Calculated properties

Q: What does scalar-relativistic CCSD(T) give for the Lu + Re system (two neutral atoms in free space) (lowest electronic state found, relative to the separated-atom limit) (remark: not checked against measurements)?
A: The interaction potential at an internuclear distance of 0.4 Å is 10122.5 eV, the interaction potential at an internuclear distance of 0.8 Å is 759.5 eV, the interaction potential at an internuclear distance of 0.9 Å is 438.6 eV and the interaction potential at an internuclear distance of 1 Å is 258.6 eV.